Simulation summary

DFT-PBEsol predicts that a (101)-oriented surface of tetragonal MgZr (P4/nmm, #129) (8.7 Å thin film) has a work function φ of 3.63 eV.

hybrid DFT (HSE06) predicts that a (11-20)-oriented surface of hexagonal BaAgSi (P63/mmc, #194) (8.7 Å thin film) has a work function φ of 3.14 eV.